Simulation summary

PBE+D3(BJ) run on W3ReS8 [Pmm2], +2.4% uniaxial strain along [001] finished: theoretical energy band gap = 0.00 eV